First-principles data

| Crystal | Case | Functional | Remark | Result |
|---|---|---|---|---|
| disordered RuO2 layer on Ru(0001), with 3.8 OH per nm² (a model of ruthenium's native oxide) | reaction O-H* + Zr(NMe2)4 → O-Zr(NMe2)3* + HNMe2 (Zr(NMe2)4 = tetrakis(dimethylamido)zirconium), 1.57 nm² cell | r2SCAN+rVV10 | one patch of a glass that a learned potential made | d_TS(H–N) of the bond formed in the reaction 1.40 Å; d_TS(Zr–O) of the bond formed in the reaction 2.06 Å; d_TS(O–H) of the bond cleaved in the reaction 1.15 Å; d_TS(Zr–N) of the bond cleaved in the reaction 2.18 Å; minimum possible magnitude of the transition state's imaginary frequency 724 cm⁻¹; zero-point correction to the TS energy referenced to the separated reactants 0.07 eV |
| bare cubic TaN(100), distorted | reaction Hacac → acac* + H* (by O-H scission, with the H going to the surface's N; Hacac = acetylacetone (enol)), lateral cell area: 1.54 nm² | r2SCAN+rVV10 | a structure isn't fully relaxed; its electronic state is in doubt; the ideal slab's distortion is peculiar to this cell | d_TS(H–N) of the bond formed in the reaction 1.41 Å; d_TS(O–H) of the bond cleaved in the reaction 1.25 Å; minimum possible magnitude of the transition state's imaginary frequency 1695 cm⁻¹; zero-point correction to the TS energy referenced to the separated reactants -0.13 eV |
| Si(100)-(2×1), with one NH2 and one H on each dimer, and every NH2 on the same side of the row | reaction Si-H* + HfCp(NMe2)3 → Si-Hf(C5H5)(NMe2)2* + HNMe2 (HfCp(NMe2)3 = (cyclopentadienyl)tris(dimethylamido)hafnium), 1.18 nm² cell | r2SCAN+rVV10 | - | d_TS(H–N) of the bond formed in the reaction 1.33 Å; d_TS(Hf–Si) of the bond formed in the reaction 4.62 Å; d_TS(Si–H) of the bond cleaved in the reaction 1.85 Å; minimum possible magnitude of the transition state's imaginary frequency 989 cm⁻¹ |
| amorphous Si3N4 with 4.3 NH2 and 4.3 NH per nm², carrying the product of N-H* + Ru(EtCp)(NC4H4) → N-Ru(EtCp)* + pyrrole | reaction Ru(EtCp)* + H2 → RuH(EtCp)* + H* (with that H on an atom that held the fragment), 1.16 nm² cell | r2SCAN+rVV10 | one patch of a glass that a learned potential made; the precursor's own reaction is doubtful; the slab has a lower form | d_TS(H–N) of the bond formed in the reaction 1.51 Å; d_TS(Ru–H) of the bond formed in the reaction 1.73 Å; transition-state distance of the cleaved H-H bond 0.96 Å; minimum possible magnitude of the transition state's imaginary frequency 849 cm⁻¹; zero-point correction to the TS energy referenced to the separated reactants 0.11 eV |